Calculated properties

DFT-r2SCAN gives lithium platinum titanium oxide (Li4PtTiO6) (space group C2) an average partial charge on lithium by Bader partitioning of 0.90 e, an average partial charge on platinum by Bader partitioning of 1.49 e, an average partial charge on titanium by Bader partitioning of 2.32 e and an average partial charge on oxygen by Bader partitioning of -1.24 e.
r²SCAN+rVV10 gives tantalum selenide (TaSe2) (space group C2/m) an average partial charge on tantalum by Bader partitioning of 1.61 e and an average partial charge on selenium by Bader partitioning of -0.81 e.
r²SCAN+rVV10 gives La4PTe3 (space group R-3m) an average partial charge on lanthanum by Bader partitioning of 1.54 e, an average partial charge on phosphorus by Bader partitioning of -1.89 e and an average partial charge on tellurium by Bader partitioning of -1.43 e.
r²SCAN+U+rVV10 predicts that Cu2HgI5 (space group P1) has an average partial charge on copper by Bader partitioning of 0.43 e, an average partial charge on mercury by Bader partitioning of 0.43 e and an average partial charge on iodine by Bader partitioning of -0.26 e.